Simulation summary

Crystal & Space group & Case & Method & Remark & Result \\
\hline
MoTe$_2$ & - & neutral molybdenum on the tellurium site (site 1 of 2) in a sheet, 36-atom supercell & DFT (PBE) & - & height difference Δz between the highest and lowest atoms 4.253 Å; average outward displacement of the defect's nearest neighbors 0.023 Å; maximum host-atom displacement Δr$_{max}$ 0.225 Å \\
(100)-oriented MnP-type RhGe surface & - & 11.3 Å thick layer & optB88-vdW & - & D(E) averaged from about 0.2 eV below to about 0.2 eV above E$_F$ 0.592 states/eV per atom \\
Hf$_3$P$_2$S$_3$ & P$\bar{6}$2m & - & DFT (PBEsol) & doubtful: the cell is unstable against strain in DFT & elastic stiffness c11 251.6 GPa; elastic stiffness c12 110.8 GPa; elastic stiffness c13 40.04 GPa; elastic stiffness c33 156.7 GPa; elastic stiffness c44 -117.4 GPa \\
CrTiZrN$_3$ & P3m1 & - & DFT (PBE) & - & D(E) averaged from about 0.4 eV below to about 0.4 eV above E$_F$ 0.392 states/eV per atom; spin polarisation near the Fermi level -2.27 %; maximum local spin moment 2.255 μ_B \\
Ga$_{12}$Te$_9$Se$_2$S & P31m & - & PET-MAD-S 1.6+D3(BJ) (machine-learned potential) & - & E$_{form}$ -0.48 eV per atom \\
WMo$_5$ & P4/mmm & - & PBE+SOC & - & D(E) averaged from about 0.4 eV below to about 0.4 eV above E$_F$ 0.609 states/eV per atom \\
Nb2Br5Cl3 & Cm & - & vdW-DF-cx & - & E$_{form}$ -1.56 eV per atom \\
Fe$_{12}$Pt$_3$Pd & I4/mmm & neutral iron monovacancy (next to 8 Fe and 4 Pt), 32-atom supercell & DFT (PBEsol) & - & D(E) averaged from about 0.4 eV below to about 0.4 eV above E$_F$ 1.138 states/eV per atom; spin polarisation near the Fermi level -35.27 %; M$_{tot}$ per cell 63.39 μ_B; maximum local spin moment 2.750 μ_B \\